Computed values

TiZnCu2S4 (No. 121)
functional: HSE06 with spin–orbit coupling
number density of carriers of each sign without doping at 900 K: 1.5e+16 cm⁻³

BaCl2·2H2O (No. 14), p-type transport
functional: r2SCAN with spin–orbit coupling
remark: The holes are so heavy that they may hop rather than move in bands, which the calculation assumes
Seebeck coefficient at 300 K and a carrier concentration of 1e+18 cm⁻³: 673 μV K⁻¹
Seebeck coefficient at 300 K and a carrier concentration of 1e+19 cm⁻³: 476 μV K⁻¹
Seebeck coefficient at 300 K and a carrier concentration of 1e+20 cm⁻³: 283 μV K⁻¹
Seebeck coefficient at 300 K and a carrier concentration of 1e+21 cm⁻³: 117 μV K⁻¹

stannite copper zinc silicon sulfide (No. 121), electron transport
functional: HSE06 with spin–orbit coupling
(PF/τ)_max (300 K): 6.1 ×10¹⁰ W/(m K² s)
(PF/τ)_max (600 K): 28 ×10¹⁰ W/(m K² s)
(PF/τ)_max (900 K): 65 ×10¹⁰ W/(m K² s)

Mg3WO6 (R-3)
functional: r2SCAN meta-GGA
mean vibrational wavenumber of the Mg sublattice: 308 1/cm
mean vibrational wavenumber of the W sublattice: 187 1/cm
mean vibrational wavenumber of the O sublattice: 458 1/cm

Ba2Ta6O21Se2 (No. 12)
functional: r2SCAN meta-GGA
r.m.s. amplitude of vibration of selenium parallel to the a axis at 298 K: 0.075 Å
u_rms(Se) along b at 298 K: 0.075 Å
u_rms of Se along c at 298 K: 0.071 Å
r.m.s. amplitude of vibration of oxygen parallel to the a axis at 298 K: 0.102 Å
u_rms(O) along b at 298 K: 0.103 Å
u_rms of O along c at 298 K: 0.101 Å

CeTeCl (No. 129), for T = 600 K
functional: r2SCAN+rVV10
lattice thermal conductivity κL in the a direction: 2.1 W/m-K
κph ∥ b: 2.1 W/m-K
lattice thermal conductivity κl in the c direction: 1.6 W/m-K

Sr6CaSnB6O18 (No. 148)
functional: r2SCAN meta-GGA
max. phonon frequency: 1373 1/cm
zone-center wavenumber νLO of the highest longitudinal mode: 1373 1/cm
centroid of the phonon DOS: 471 1/cm
θD (from mean phonon frequency): 903 K
width of the largest phonon bandgap: 215 1/cm
ZPE: 87.5 meV/atom

dicopper tin trisulfide (No. 9), electron transport
functional: r2SCAN with spin–orbit coupling
remark: The undoped crystal's own electrons and holes change the coefficient by 10 μV/K or more up to 10¹⁸ per cm³ at 300 K, up to 10¹⁹ at 600 K and up to 10²⁰ at 900 K, and the second set's often at heavier doping and lower temperature too. Those values hang on the gap, and on giving electrons and holes the same relaxation time. r2SCAN usually makes a gap too narrow. HSE06 gives these bands a gap of 0.57 eV
(PF/τ)_max (300 K): 6.2 ×10¹⁰ W/(m K² s)
(PF/τ)_max (600 K): 17 ×10¹⁰ W/(m K² s)
(PF/τ)_max (900 K): 27 ×10¹⁰ W/(m K² s)